Simulation summary

We ran PBE0-1/3 on ZrGe2C3 (Imm2) and found that its volume is 13 Å³ per atom.
We ran rMS-RPBEl on the Cu-Zn-Al compound Cu<sub>6</sub>ZnAl (P-6m2, no. 187) and found that its volume is 12 Å³ per atom.
We ran MACE-MPA-0 (machine-learned potential) on As<sub>2</sub>GeO<sub>5</sub> (Cmc2<sub>1</sub>, no. 36) and found that its volume is 16 Å³ per atom.
We ran TM on the indium selenide In<sub>2</sub>Se (P-3m1, no. 164) (ε<sub>biax</sub> = -1.5% in the (11-20) plane) and found that its volume is 25 Å³ per atom.
We ran r²SCAN on the Ba-Ni-Ga compound BaNi<sub>3</sub>Ga<sub>2</sub> (P6/mmm, no. 191) and found that its volume is 16 Å³ per atom.
We ran SevenNet-0+D3(BJ) (machine-learned potential) on Na<sub>2</sub>CdSiSe<sub>2</sub>Te<sub>2</sub> (C2, no. 5) and found that its volume is 27 Å³ per atom.
We ran PBEsol on La<sub>4</sub>PAsSb<sub>2</sub> (P2/m, no. 10) (uniaxial strain ε = +1% along [001]) and found that its volume is 31 Å³ per atom.
We ran HSE06 on Zn3Y6Al2In (Immm) and found that its volume is 24 Å³ per atom.
When the Zr-Sn compound Zr<sub>2</sub>Sn (I4/mmm, no. 139) is calculated with PET-OMAD-S (machine-learned potential), the volume is 22 Å³ per atom.
We ran rev-vdW-DF2 on the Ta-Pt-Al compound Ta<sub>2</sub>PtAl<sub>3</sub> (P6<sub>3</sub>/mmc, no. 194) and found that its volume is 15 Å³ per atom.
When the barium zinc cadmium germanide Ba<sub>2</sub>ZnCd<sub>3</sub>Ge<sub>4</sub> (C222, no. 21) is calculated with r2SCAN+SOC, the volume is 24 Å³ per atom.
When the hafnium indium nitride Hf<sub>2</sub>In<sub>2</sub>N (R-3m, no. 166) (under an applied pressure of 12 GPa) is calculated with PET-OMAD-S (machine-learned potential), the volume is 17 Å³ per atom.
When Ba5Se4Te (I4/m) is calculated with HSE06, the volume is 38 Å³ per atom.
When the Ti-V-Rh-Pt compound Ti<sub>3</sub>VRh<sub>2</sub>Pt<sub>2</sub> (Fmmm, no. 69) is calculated with PBEsol (remark: not the ground state; doubtful), the volume is 14 Å³ per atom.
When Co2Ge2Si (P-3m1) is calculated with HSE06, the volume is 13 Å³ per atom.
When NbTe2Br2 (P-1) (+1.5% biaxial strain in the (001) plane) is calculated with r2SCAN+D3(BJ), the volume is 30 Å³ per atom.
When the cesium nickel fluoride Cs<sub>2</sub>NiF<sub>5</sub> (P4/mmm, no. 123) (uniaxial strain ε = -1.2% along [001]) is calculated with HSE06, the volume is 21 Å³ per atom.
We ran HSE06 on Ge2STe (Cm) (+1% biaxial strain in the (100) plane) and found that its volume is 25 Å³ per atom.
When SrCa4S5 (C2/m) is calculated with r²SCAN, the volume is 24 Å³ per atom.
When Mg<sub>2</sub>CdZnSeS<sub>3</sub> (Cm, no. 8) is calculated with r²SCAN, the volume is 23 Å³ per atom.
When AgAuCdGeTe4 (#82) is calculated with r2SCAN0, the volume is 32 Å³ per atom.
When Ga<sub>3</sub>PAs<sub>2</sub> (I-4m2, no. 119) is calculated with PBEsol, the volume is 22 Å³ per atom.
We ran HSE06 on Lu4N3 (I4/mmm) and found that its volume is 15 Å³ per atom.
We ran PBEsol on the Y-Ru-Al compound Y<sub>2</sub>RuAl (P4/mmm, no. 123) and found that its volume is 21 Å³ per atom.